DFT-r2SCAN run on YNiIn2 (Cmcm) finished: r2SCAN product λ⟨ω²⟩ of EPC constant and mean square phonon frequency = 57 meV², r2SCAN logarithmically averaged phonon energy ħω_log = 13.0 meV
DFT-r2SCAN run on BeHo5S4 (No. 87) finished: r2SCAN product λ⟨ω²⟩ of EPC constant and mean square phonon frequency = 175 meV², logarithmically averaged phonon energy ħω_log = 18.5 meV
DFT-r2SCAN run on B1 hafnium carbide finished: r2SCAN product λ⟨ω²⟩ of EPC constant and mean square phonon frequency = 507 meV², logarithmically averaged phonon energy ħω_log = 38.5 meV
DFT-r2SCAN run on ThYAs2 (No. 141) finished: r2SCAN product λ⟨ω²⟩ of EPC constant and mean square phonon frequency = 75 meV², r2SCAN logarithmically averaged phonon energy ħω_log = 16.0 meV, μ₀H_c(0 K) = 0 mT
DFT-r2SCAN run on Tb3Ag3Ga8 (Immm) finished: r2SCAN product λ⟨ω²⟩ of EPC constant and mean square phonon frequency = 54 meV², r2SCAN logarithmically averaged phonon energy ħω_log = 12.1 meV
DFT-r2SCAN run on Sn8Ni7 (No. 10) finished: r2SCAN product λ⟨ω²⟩ of EPC constant and mean square phonon frequency = 65 meV², logarithmically averaged phonon energy ħω_log = 14.2 meV
DFT-r2SCAN run on Ba3NaO2 (No. 11) (remark: relaxed again into space group Cmcm) finished: r2SCAN product λ⟨ω²⟩ of EPC constant and mean square phonon frequency = 80 meV², r2SCAN logarithmically averaged phonon energy ħω_log = 7.2 meV
DFT-r2SCAN run on Sn2CaSr2N2 (No. 11) finished: r2SCAN product λ⟨ω²⟩ of EPC constant and mean square phonon frequency = 127 meV², r2SCAN logarithmically averaged phonon energy ħω_log = 10.4 meV